The reaction O-H* + HfCp2Me2 → O-Hf(C5H5)2Me* + CH4 (HfCp2Me2 = bis(cyclopentadienyl)dimethylhafnium) on β-Si3N4(0001) with 6.0 OH and 6.0 NH per nm² (1.50 nm² cell, gas at 10 Pa) was studied in transition-state theory on HSE06-D3(BJ)//r2SCAN+rVV10 (remark: not checked against measurements; the slab has a lower form), where its k_B T² d ln k_des/dT for the gaseous product at 250 °C equals 0.08 eV and its log10 of the first-order rate constant for desorption of the gaseous product in s⁻¹ at 250 °C equals 12.5.